DFT results

With rev-vdW-DF2, we obtain for CoCp(CO)2 adsorbed on Co/Si-terminated CoSi2(110) (remark: this method missed its lab check on binding energies) a harmonic Gibbs free energy of adsorption at 10 Pa and 200 °C of -0.42 eV, a harmonic Gibbs free energy of adsorption at 10 Pa and 300 °C of -0.13 eV and a harmonic Gibbs free energy of adsorption at 10 Pa and 400 °C of 0.15 eV. With ωB97M-V//ωB97X-D3(BJ), we obtain for loss of O⁻ from gaseous CrOBr₃⁻ to give CrBr₃ (remark: not checked against measurements; unsure, as CCSD(T) disagrees) a fragmentation energy at 0 K of 6.80 eV. Calculations on one W atom on a free-standing InSe monolayer missing one Se atom from its upper face with HSE06+rVV10 on r²SCAN+rVV10 geometries (remark: not checked against measurements; may not be converged; a trap on the path costs more to leave; from below, a trap on the path costs more to leave; the highest hop lies on one face, not in the crossing; assumes that the spin changes freely; leaving the opening costs more) yield a penetration barrier from above, relative to the landing site of 1.69 eV and a crossing barrier from the lower face to the upper face, with the landed adatom as initial state of 0.77 eV. With HSE06 on r²SCAN+rVV10 geometries, we obtain for an isolated slab with 8 metal-atom layers built from bulk P42/nmc Hf₀.₅Zr₀.₅O₂ in the (100) orientation (indexed with a = 3.6 Å, b = 3.6 Å, c = 5.2 Å, alternating Hf/Zr layers, no adsorbates) (remark: not checked against measurements; the film left that phase as it relaxed, and what it became depends on the search; the k-mesh can miss a band edge) an ionization energy averaged over both surfaces of 6.67 eV, an Eea averaged over the two sides of 1.55 eV and a calculated bandgap energy (counting any surface states) of 5.12 eV. With scalar-relativistic LDA, we obtain for an isolated pair of neutral Mg and Lu atoms (lowest electronic state found, classical scattering by the repulsive part of the potential, by centre-of-mass energy) (remark: not checked against measurements) a σm at 100 eV of 3.78 Å², a σm at 300 eV of 2.17 Å², a σm at 1000 eV of 1.11 Å² and a σm at 3000 eV of 0.560 Å². Calculations on the Ti(OH)⁺ + Cl + 2e⁻ channel in electron ionization of gaseous TiCl(OH) with ωB97M-V//ωB97X-D3(BJ) (remark: not checked against measurements) yield a 0 K thermochemical threshold energy of 11.54 eV. With rev-vdW-DF2, we obtain for TaF2 adsorbed on Al-terminated Al3Ta(110) a shortest Ta–Al bond length between adsorbate and surface of 2.70 Å, a minimum Ta(ads)-Ta(surf) bond distance of 2.82 Å and a max. Ta-F bond length (adsorbate) of 1.90 Å. Calculations on the Si-C bond-breaking step in wet etching of low-k SiCOH (modeled by the Si(OSiH₃)₃-CH₃ cluster) by H₃PO₄ in water (direct mechanism with no adduct intermediate, 3 additional explicit waters, etchant concentration 1 mol/L) with ωB97M-V/C-PCM//B3LYP-D4 (remark: this method missed its lab check) yield a Gibbs free energy of association of the separated reactants into the reactant complex at 25 °C of 32.7 kJ/mol, a Gibbs energy of the transition state relative to the separated reactants (Si-O forms, Si-C breaks and 2 H transfers, 25 °C) of 193.4 kJ/mol and a relative Gibbs energy of the post-reaction complex (25 °C, separated reactants as zero) of -67.2 kJ/mol. Calculations on W(CO)6 adsorbed on fluorinated monoclinic HfO2(001), with 7.6 bridging F per nm² (coverage 0.95 per nm², intact) with r²SCAN+rVV10 (remark: one of several forms of this termination; the surface is metastable, as it has a lower form) yield a deformation energy of the substrate of 0.13 eV, a molecular deformation energy on adsorption of 0.04 eV, an interaction energy between the distorted adsorbate and distorted surface of -1.17 eV and a nonlocal dispersion contribution to the adsorption energy of -0.51 eV. With r²SCAN+rVV10//rev-vdW-DF2, we obtain for the reaction SiI3N(C(CH3)(NCH3))(CH3)* → SiI2N(C(CH3)(NCH3))(CH3)* + I* on Ru/Si-terminated CsCl-type RuSi(110) (remark: the same calculation in rev-vdW-DF2 missed its lab check) an ETS relative to the gas-phase reactant of -1.08 eV. Calculations on SiBr3 adsorbed on Si-terminated hexagonal MoSi2(10-11) with rev-vdW-DF2 (remark: this method missed its lab check; the surface itself rearranges) yield a formation energy referenced to gas-phase HBr, SiH₄ and H₂ of -3.18 eV. Calculations on the hydrogen-vacancy pair (Hᵢ–V_{Al}) in α-aluminum(III) oxide (space group R-3c) (charge -2, C1 symmetry, local vibrational mode: the highest of 3, mainly a stretch of O-H) with r2SCAN yield a harm. freq. of 3380 cm-1, a harmonic LVM frequency ω after D-for-H substitution at the defect of 2462 cm-1 and a harmonic vibrational frequency with ¹⁸O substituted for ¹⁶O at an O site 0.99 Å from the defect H atom of 3369 cm-1. Calculations on Re on W's site in 2H-WS2 (space group P63/mmc) with DD-RSH-CAM (remark: spin-orbit coupling matters here, and is left out; less sure for a partly filled d or f shell) yield a trap level Et − Ev (+/0) of 1.06 eV, a trap depth Ec − Et (+/0) of 0.56 eV, a trap level Et − Ev (0/−) of 1.45 eV and a trap depth Ec − Et (0/−) of 0.17 eV. Calculations on the band of the antisymmetric deformation of CH3 bonded to C (mixed with the antisymmetric deformation of CH3 bonded to N; scissor of CH2 bonded to C and N; 7 modes per cell) at the reacting site after the step N-H* + Hf(NEtMe)4 → N-Hf(NEtMe)3* + HNEtMe on β-Si3N4(0001) with 6.0 NH2 and 6.0 NH per nm² (1.5 nm² cell) with rev-vdW-DF2 (remark: not checked against measurements; the product may have lower forms) yield an infrared intensity I⊥ (per cell, field perpendicular to the surface plane) of 14 km/mol. With PBEsol on rescaled r²SCAN geometries, we obtain for a free-standing (11-20) slab, 0.65 nm thick, of molybdenum monophosphide (MoP) (space group P-6m2) (4 monolayers, 300 K, transport along [1-100]) (remark: not checked against measurements) a conductance per unit width in the ballistic limit of 3.22 G₀/nm, a G_ballistic/A of 0.388 ×10¹⁵ S/m², a bulk-normalized ballistic conductance per area of 0.626 and a conductivity ratio σ/σ_bulk assuming equal, constant relaxation times of 0.234. With HSE06, we obtain for interstitial carbon (Cᵢ) in ferroelectric lithium metatantalate a C–O nearest-neighbour bond length for charge +4 of 1.27 Å, a C–O nearest-neighbour bond length for charge +2 of 1.42 Å, a C–O nearest-neighbour bond length for charge 0 of 1.25 Å, a C–O nearest-neighbour bond length for charge -1 of 1.32 Å and a C–O nearest-neighbour bond length for charge -2 of 1.34 Å. Calculations on an N atom (bonded to 2 Si at 1.62 to 1.63 Å with an angle of 127°; 0.0 Å from the defect's centre; 5.1 Å into the amorphous Si3N4 from the interface) at an N dangling bond (backed by two Si) (charge -1; 5.1 Å into the amorphous Si3N4 from the interface) in a stack of model structure 2 for Si₃N₄ capped with SiO₂ with HSE06 (remark: one small model of the interface) yield a ground-state intrinsic atomic orbital (IAO) charge on the nitrogen atom of -1.19 e. With r2SCAN, we obtain for the 17 O atoms (those within 4 Å of the defect) at an O vacancy holding one H (charge -1; as H on metal; the missing O was bonded to 1 In, 1 Ga and 1 Zn; nearest metals In at 1.7 Å, In at 2.0 Å, In at 2.3 Å, Zn at 2.3 Å and Zn at 3.7 Å) in amorphous InGaZnO_x (In/Ga/Zn molar ratio 5/1/6) (remark: not checked against measurements; a learned potential made the glass; the structure isn't a minimum in HSE06; metals trap two of the electrons, and in HSE06 such forms are almost never as stable as charge +1; without the cell's charged background, about 0.2 eV higher per unit of positive charge) an average initial-state O 1s BE shift vs. the same atoms in the defect-free cell of -0.04 eV. Calculations on [Au(C₂O₄)(OH)]2- in aqueous media (linear, singlet, ligand bound by 1 carboxyl O; ligand, in any protonation state: oxalate) with ωB97M-V/SMD//B3LYP-D4 with no outer waters yield an IAO-derived charge on the gold atom of 0.46 e, an intrinsic atomic orbital charge on the oxalate ligand of -1.76 e, an IAO fragment charge of the hydroxido ligand of -0.70 e and an IAO charge on the most positive H of 0.379 e. With r²SCAN+rVV10//rev-vdW-DF2, we obtain for adsorbed SiHOC(CH₃)(CHC(CH₃)(O)) on NiSi(111) with Ni/Si termination (remark: the same calculation in rev-vdW-DF2 missed its lab check) a reaction energy of formation from gaseous CH₄, H₂O, SiH₄ and H₂ of 3.12 eV. Calculations on the reaction Mo(C6H6)2 → C12H11Mo* + H* (by C-H scission) at a full inhibitor layer of aniline (bound by aniline → C6H6N* + ½ H2; 2.6 per nm²), less one molecule per cell, on bare Mo(110) (1.54 nm² cell, gas at 10 Pa) with transition-state theory on r²SCAN+rVV10 (remark: not checked against measurements; with estimated vibrations) yield a kB T² d ln k/dT for the reaction from the adsorbed state at 250 °C of 0.53 eV, a log10 of the frequency factor for reaction of the adsorbed molecule in s⁻¹ at 250 °C of 13.1, a base-10 logarithm of the unimolecular rate constant from the adsorbed state in s⁻¹ at 250 °C of 8.0 and a lg(k_rev/s⁻¹), T = 250 °C of 3.0. With transition-state theory on r²SCAN-D4//ωB97M-V, we obtain for the gas-phase reaction As(OEt)3 + H2O → As(OH)(OEt)2 + EtOH (remark: not checked against measurements; the barrier from the reactants' complex may be much higher) a log10 of the pseudo-first-order rate constant in s⁻¹ at 100 Pa of co-reactant and 200 °C of -8.1, a log10 of the pseudo-first-order rate constant in s⁻¹ at 100 Pa of co-reactant and 300 °C of -6.4 and a log10 of the pseudo-first-order rate constant in s⁻¹ at 100 Pa of co-reactant and 400 °C of -5.2. With r2SCAN, we obtain for the Σ29 (520)[001] symmetric tilt grain boundary in CsCl-type NiAl (remark: not checked against measurements) an excess energy of the grain boundary per unit area of 1.342 J/m² and a ΔV/A of 0.38 Å. With PBEsol on rescaled r²SCAN geometries, we obtain for a free-standing (111) slab, 1.18 nm thick, of scandium trialuminide (Al₃Sc) (space group Pm-3m) (5 atomic planes, ordered array of 3.5 O adatoms per nm² on the upper surface, at 300 K, current flow in the [1-21] direction) (remark: not checked against measurements) a conductance per unit width in the ballistic limit of 4.88 G₀/nm, a G_ballistic/A of 0.322 ×10¹⁵ S/m², a bulk-normalized ballistic conductance per area of 0.568, a conductivity ratio σ/σ_bulk assuming equal, constant relaxation times of 0.268 and a ballistic conductance relative to the clean film along the same crystal direction of 0.922.